Computed values

According to r2SCAN with HSE06 band edges, cadmium on the bismuth site in BiCdS$_2$Br [#12] (at the chemical potential limit most favorable to the defect) has a defect formation energy of the +1 charge state for E$_F$ at the valence band edge of 1.39 eV, a defect formation energy of the 0 charge state for E$_F$ at the valence band edge of 1.87 eV and a defect formation energy of the -1 charge state for E$_F$ at the valence band edge of 2.38 eV.
According to r2SCAN+rVV10 with HSE06 band edges, mercury on the germanium site in Hg$_2$GeO$_4$ [#70] (chemical potentials set by the host's decomposition products) (remark: further charges may be stable) has a defect formation energy of the -1 charge state for E$_F$ at the valence band edge of 5.05 eV and a defect formation energy of the -2 charge state for E$_F$ at the valence band edge of 6.89 eV.
At the r2SCAN+U+rVV10 level, InCrBr$_6$ [#5] shows an energy of exfoliation of 12.4 meV/Å^2, an exfoliation energy per atom of 58 meV/atom, an ionisation energy of the monolayer of 7.44 eV and a monolayer electron affinity of 4.94 eV.
At the r²SCAN level, brookite titanium dioxide(021) (terminated by 2 O, with Ti$_2$O beneath) shows an energy of occupied surface states above the valence band maximum of 0.18 eV and a half the trace of the surface stress tensor (tensile positive) of -0.2 N/m.
At the r²SCAN level, a dilute Ta solute in SrRuO3 [I4/mcm] (remark: it replaces Ru) shows an enthalpy of solution at saturation of -0.01 eV and a solute misfit volume of 4.2 Å³ per solute atom.
According to r²SCAN, WMo$_2$Al(010) [#40] (terminated by 2 Al, with WMo beneath and, on the other side, WMo-terminated, with 2 Mo beneath) has a mean specific surface energy of 3.12 J m⁻² and a mean surface stress (f$_{xx}$ + f$_{yy}$)/2 (tension positive) of 3.7 N/m.
At the r²SCAN level, Sc$_2$SeS$_2$(011) [#71] (S-terminated, with Sc beneath) shows an outward displacement of the outermost S atoms relative to the slab centre of -0.04 Å.
According to r²SCAN, La$_2$PdCu(011) [#38] (La-terminated, with Cu beneath) has an electron work function of 2.3 eV.